Computed values

TiV5C4N2 (C2) by DFT-PBEsol (remark: doubtful: it relaxed to a cell whose proportions differ from the given one's by over 8%) => volume 8.8 Å³ per atom
Zr2S (P63/mmc), -1.5% axial strain in the [0001] direction by HSEsol => volume 19.6 Å³ per atom
YZrB4 (P6/mmm) by PET-OMat-S (machine-learned potential) => lowest optical phonon at the zone centre (negative if imaginary) 190.4 cm⁻¹
TaZnGaSi (I-4m2) by PBEsol+SOC (remark: doubtful: it includes the strain energy of another functional's geometry) => formation energy -0.17 eV per atom
Y2NiAg (Amm2) by DFT-HSE06 (remark: without LO-TO splitting) => highest zone-center phonon frequency 190 cm⁻¹
GeSSe (I212121) by WC => mean electron effective mass 0.64 electron masses
NiAs-type TiAs (P63/mmc), at 8 GPa by DFT-r2SCAN => resistivity times mean free path, ρλ (in the basal plane) 16.37 10⁻¹⁶ Ω m², resistivity times mean free path, ρλ (along c) 8.802 10⁻¹⁶ Ω m²
Hf4In (Immm) by PET-OMAD-S (machine-learned potential) => volume 21.5 Å³ per atom
vanadium disilicide (Fddd), (100)-plane biaxial strain: -1% by SevenNet-l3i5 (machine-learned potential) => lowest optical phonon at the zone centre (negative if imaginary) 156.9 cm⁻¹
BaHN (I4mm) by revM11 => calculated band gap 7.78 eV
BaCaSn (Pnma) by PET-MAD-S 1.6 (machine-learned potential) => volume 38.0 Å³ per atom
Cd2HgSe3 (Cc) by Stillinger-Weber (force field) => volume 27.8 Å³ per atom
RbNa2P (Pmmn) by DFT-PBEsol => elastic Debye temperature 218.7 K
Ti3Cu3SiGe2 (P-62m) by DFT-r2SCAN => formation energy -0.48 eV per atom
Rh3Ir (Pm-3m) by OFR2 => calculated band gap 0.00 eV
ZrSn3O8 (Pmmm) by DFT-PBEsol (remark: without LO-TO splitting) => highest zone-center phonon frequency 752 cm⁻¹
Na4AuIBrCl (P2/m), -1.6% axial strain in the [001] direction by DFT-r2SCAN (remark: without LO-TO splitting) => highest zone-center phonon frequency 198 cm⁻¹
Sr2ZnNi3Si4N2 (C222) by DFT-HSE06 => volume 15.0 Å³ per atom
HfZr3Pt2N2 (P3m1) by DFT-PBEsol => volume 15.3 Å³ per atom
YMn2Zn (R3m) by DFT-PBEsol => lowest optical phonon at the zone centre (negative if imaginary) 129.6 cm⁻¹
SnBr2 (C2/m) by BEEF-vdW => volume 35.4 Å³ per atom
CaIrSn (P4/nmm) by DFT-r2SCAN => lowest optical phonon at the zone centre (negative if imaginary) 87.17 cm⁻¹
Ca2AuZn2 (Immm) by HISS (remark: without LO-TO splitting) => highest zone-center phonon frequency 205 cm⁻¹
SrCaMgSe3 (C2/c) by DFT-PBEsol => bulk modulus 52 GPa
HgCd4S2Se3 (R3m) by DFT-PBEsol (remark: without LO-TO splitting) => highest zone-center phonon frequency 280 cm⁻¹
Rb2Ag2SeTe (P-6m2) by DFT-PBEsol => lowest optical phonon at the zone centre (negative if imaginary) 38.85 cm⁻¹
Ba4PdP (P2/m) by DFT-HSE06 => calculated band gap 0.00 eV
ReMn2Ga (Fm-3m) by PBEsol+DMFT => largest lasting moment of a d shell in the paramagnet 0.283 μB, largest instantaneous moment of a d shell 1.968 μB, mass enhancement of the quasiparticles 1.394
titanium aluminide (P-6m2) by EAM (force field) => volume 17.6 Å³ per atom
lithium azide (R-3m) by DD-PBE0 => calculated band gap 6.79 eV
CaMgVI6 (P312) by DFT (LDA) (remark: doubtful: it includes the strain energy of another functional's geometry) => energy of mixing from Mg2VI6 and Ca2VI6 in the P-31m structure 2.498 meV/atom
BeAg2GeTe3Se (P1), +3% biaxial strain in the (001) plane by DFT (LDA) => energy relative to the unstrained cell 8.120 meV/atom, mean in-plane stress, positive in tension 1.699 GPa